Simulation summary

Q: What does RPBE on r²SCAN geometries give for Hf on Ru's site in amorphous Ru70Ta30 (mean over sites) (remark: not checked against measurements; a learned potential made the glass)?
A: The substitution energy with bulk Hf and bulk Ru as reference states is -0.04 eV.

Task: estimate the rev-vdW-DF2 result for one In atom replacing an Si atom in the topmost plane of the tetragonal MoSi2(110) surface terminated by both Mo and Si (In moves off-site on relaxation) (remark: this method missed its lab check on pure metals).
Answer: reaction energy of In-for-Si substitution by InH3 gas, with 3/2 H2(g) and solid Si as by-products -1.73 eV and segregation energy relative to the equivalent site 4.5 Å below the surface (negative if this site is favored) -1.94 eV

Q: What does PBEsol on r²SCAN geometries give for Ti_W in a-Ta40W35Si25 (averaged over sites) (remark: not checked against measurements; a learned potential made the glass; only 2 sites gave a value)?
A: The substitution energy with bulk Ti and bulk W as reference states is -0.69 eV.

Q: What does RPBE on rescaled rev-vdW-DF2 geometries give for Ru in place of one Si atom 0.7 Å below the Si/Ti-terminated TiSi(210) surface (axes b < c < a) (remark: the same calculation in rev-vdW-DF2 missed its lab check on pure metals)?
A: The substitution energy of Ru for Si relative to bulk Ru and bulk Si is 1.24 eV and the segregation energy relative to the equivalent site 5.0 Å below the surface (negative if this site is favored) is -0.18 eV.

Q: What does rev-vdW-DF2 give for a single Sc_Si defect 4.4 Å beneath the Si-terminated t-WSi2(112) surface (remark: this method missed its lab check on pure metals)?
A: The substitution energy of Sc for Si relative to bulk Sc and bulk Si is 0.92 eV.

Q: What does DFT (r2SCAN) give for Y on Zr's site in amorphous Cu50Zr50 (mean over sites) (remark: not checked against measurements; a learned potential made the glass; only 1 site gave a value)?
A: The substitution energy with bulk Y and bulk Zr as reference states is 0.22 eV.

Q: What does RPBE on rescaled rev-vdW-DF2 geometries give for substitutional Ga at the Ti site 5.1 Å below the Si/Ti-terminated Ti5Si3(0001) surface (remark: the same calculation in rev-vdW-DF2 missed its lab check on pure metals)?
A: The reaction energy of Ga-for-Ti substitution by GaH3 gas, with 3/2 H2(g) and solid Ti as by-products is 0.59 eV.

Task: estimate the rev-vdW-DF2 result for Ag in place of one Ni atom in the top plane of the ferromagnetic Ni(111) surface (remark: this method missed its lab check on pure metals).
Answer: energy to replace one nickel atom with silver, using solid silver and ferromagnetic solid nickel as reservoirs 0.09 eV and segregation energy relative to the equivalent site 4.0 Å below the surface (negative if this site is favored) -1.08 eV

Q: What does rev-vdW-DF2 give for Pd in place of one Cu atom 3.6 Å below the Cu(100) surface (remark: this method missed its lab check on pure metals)?
A: The substitution energy of Pd for Cu relative to bulk Pd and bulk Cu is -0.39 eV and the segregation energy relative to the equivalent site 5.4 Å below the surface (negative if this site is favored) is 0.00 eV.

Task: estimate the rev-vdW-DF2 result for the Al-terminated NiAl(100) slab with one Cu atom substituted for Al in its uppermost atomic plane (remark: this method missed its lab check on pure metals; the clean slab may be magnetic).
Answer: substitution energy of Cu for Al relative to bulk Cu and bulk Al 0.23 eV

Task: estimate the r²SCAN+rVV10 on rescaled rev-vdW-DF2 geometries result for Ti at one outermost-plane Si site of the Si-terminated C49-TiSi2(021) slab (axes a < c < b) (remark: the same calculation in rev-vdW-DF2 missed its lab check on pure metals; the real surface would probably be partly covered by its own adatoms; metastable, as the impurity lies lower away from the site).
Answer: substitution energy of Ti for Si relative to bulk Ti and bulk Si 0.78 eV and segregation energy relative to the equivalent site 5.4 Å below the surface (negative if this site is favored) 0.25 eV

Q: What does r²SCAN+rVV10 on rescaled rev-vdW-DF2 geometries give for substitutional Sc at the Si site 3.3 Å below the Ni/Si-terminated NiSi(010) surface (lattice constants ordered b < a < c) (remark: the same calculation in rev-vdW-DF2 missed its lab check on pure metals)?
A: The substitution energy of Sc for Si relative to bulk Sc and bulk Si is 0.01 eV and the segregation energy relative to the equivalent site 5.0 Å below the surface (negative if this site is favored) is -0.35 eV.